First-principles data

r²SCAN+rVV10 predicts that tetrakis(dimethylamido)hafnium adsorbed on a full inhibitor layer of aniline (bound by aniline → C6H6N* + H*; 1.7 per nm²) on bare amorphous HfO2 (1.19 nm² cell) (remark: one patch of a glass that a learned potential made) has a minimum N(molecule)–Hf(surface) distance of 2.33 Å, a minimum Hf(molecule)–O(surface) distance of 2.24 Å, a Δz of the precursor's Hf from the undisturbed layer's top heavy atom, positive above it of -1.0 Å and a total Bader charge of the adsorbed molecule of 0.06 e.
r²SCAN+rVV10 predicts that tricarbonyl(cycloheptatriene)molybdenum adsorbed on distorted bare cubic TaN(100) surface (cell footprint 1.54 nm²) (remark: a structure isn't fully relaxed; its electronic state is in doubt; the adsorbed molecule has a nearly broken bond; the ideal slab's distortion is peculiar to this cell) has a change in the cell's dipole moment on adsorption (positive if its positive end points outward) of -0.25 e Å, a change in work function upon adsorption of 0.33 eV, a vibrational zero-point term in the adsorption energy of -0.05 eV and a harmonic-limit adsorption entropy at 250 °C, 1 bar of -250 J/(mol K).
transition-state theory on r²SCAN+rVV10 predicts that the reaction LaCp3 → C15H14La* + H* (by C-H scission; LaCp3 = tris(cyclopentadienyl)lanthanum) at a full inhibitor layer of aniline (bound by aniline → C6H6N* + ½ H2; 2.7 per nm²), less one molecule per cell, on bare W(110) (1.48 nm² cell, gas at 10 Pa) (remark: not checked against measurements; with estimated vibrations) has a log10 of the net rate per site in s⁻¹ at 150 °C, for this reaction in the absence of competing ones of 4.1, a log10 of the net rate per site in s⁻¹ at 250 °C, for this reaction in the absence of competing ones of 4.1 and a log10 of the net rate per site in s⁻¹ at 350 °C, for this reaction in the absence of competing ones of 4.1.
transition-state theory on rev-vdW-DF2//r²SCAN+rVV10 gives the reaction N-H* + Hf(NMe2)4 → N-Hf(NMe2)3* + HNMe2 (Hf(NMe2)4 = tetrakis(dimethylamido)hafnium) at a full inhibitor layer of butanethiol (bound by BuSH + NH2* → C4H9S* + NH3; 3.4 per nm²), less one molecule per cell, on Si(100)-(2×1), with one NH2 and one H on each dimer, and every NH2 on the same side of the row (1.18 nm² cell, gas at 10 Pa) (remark: not checked against measurements; an unconfirmed saddle; with estimated vibrations) an Arrhenius parameter E$_{a}$ for the rate constant from the adsorbed state at 250 °C of 0.89 eV, a log10 of the surface reaction rate constant relative to the adsorbed state, k in s⁻¹, T = 250 °C of 0.0, a lg(k$_{rev}$/s⁻¹), T = 250 °C of 9.7 and a log10 of the reaction probability per surface collision at 250 °C of -12.9.
transition-state theory on optB88-vdW//r²SCAN+rVV10 predicts that MoOCl4 adsorbed on a-InGaZnO$_{4}$ with a surface OH coverage of 6.9 per nm² (cell footprint 1.16 nm²) (remark: not checked against measurements; includes a rearrangement of the surface; one patch of a glass that a learned potential made; the adsorbed molecule has a nearly broken bond; the slab has a lower form) has a k$_{B}$ T² d ln k$_{des}$/dT for molecular desorption at 250 °C of 2.31 eV, a 150 °C rate constant for desorption as the intact molecule, as log10(k/s⁻¹) of -9.8, a 250 °C rate constant for desorption as the intact molecule, as log10(k/s⁻¹) of -4.5, a 350 °C rate constant for desorption as the intact molecule, as log10(k/s⁻¹) of -1.0 and a 450 °C rate constant for desorption as the intact molecule, as log10(k/s⁻¹) of 1.6.
transition-state theory on optB88-vdW//r²SCAN+rVV10 predicts that bis(ethylcyclopentadienyl)ruthenium adsorbed on clean Ir(111) surface (surface cell area 1.02 nm², p = 10 Pa) (remark: not checked against measurements; crowded by its periodic images; the adsorbed molecule has a nearly broken bond) has a log10 of the fractional coverage of physisorbed or chemisorbed intact molecules in equilibrium with the gas at 250 °C, not counting reactions of 0.0.
transition-state theory on rev-vdW-DF2//r²SCAN+rVV10 predicts that the reaction Mo(cht)(CO)3 → Mo(cht)(CO)2* + CO* (and then CO leaves to the gas; Mo(cht)(CO)3 = tricarbonyl(cycloheptatriene)molybdenum) at a full inhibitor layer of ethanol (bound by EtOH → C2H5O* + ½ H2; 6.7 per nm²), less one molecule per cell, on clean (100)-oriented TiN surface (surface cell area 1.78 nm², p = 10 Pa) (remark: not checked against measurements; from a constrained structure, not a true saddle; with estimated vibrations) has an Arrhenius parameter E$_{a}$ for the rate constant from the adsorbed state at 250 °C of 1.88 eV, a log10 of the surface reaction rate constant relative to the adsorbed state, k in s⁻¹, T = 250 °C of -7.2, a lg(k$_{rev}$/s⁻¹), T = 250 °C of 6.2 and a log10 of the reaction probability per surface collision at 250 °C of -21.2.
optB88-vdW//r²SCAN+rVV10 predicts that the reaction N-H* + Cu(dmap)2 → N-Cu(dmap)* + Hdmap (Cu(dmap)2 = bis(1-dimethylamino-2-propoxo)copper) on a-Si$_{3}$N$_{4}$ with an areal density of 4.3 per nm² for NH$_{2}$ and 4.3 per nm² for NH (cell footprint 2.33 nm²) (remark: r2SCAN+rVV10 missed its lab check on barriers; its edge-sharing tetrahedra may be unusually reactive; one patch of a glass that a learned potential made; the slab has a lower form) has an activation energy E$_{a}$ referenced to the adsorbed state of 0.74 eV and a ΔE$_{TS}$ (vs. separated reactants) of -0.74 eV.